Formula; Symmetry; Method; Heat of formation [eV atom⁻¹]; experiment
Ruddlesden-Popper Sr3Fe2O6; I4/mmm; r2SCAN+U; -2.55; formation enthalpy -684.6 kcal/mol, or -2.699 eV/atom (298 K)